Calculated properties

1. amorphous SiO2 surface with 4.1 OH groups per square nanometer, reaction O-H* + O-Al(acac)2* → (O)2Al(acac)* + Hacac (later ligand exchange; following O-H* + Al(acac)3 → O-Al(acac)2* + Hacac; the grafted Al is bonded to one O of the surface), 1.45 nm² surface cell: r2SCAN+rVV10 (remark: one patch of a glass that a learned potential made) saddle-point distance R(H···O) of the bond formed in the reaction 1.39 Å, saddle-point distance R(Al···O) of the bond formed in the reaction 2.04 Å, TS bond length of the scissile O-H bond 1.06 Å, transition-state Al-O bond length, shorter of the two bonds broken 1.84 Å, interatomic Al-O distance at the TS for the longer of two bonds that break 2.77 Å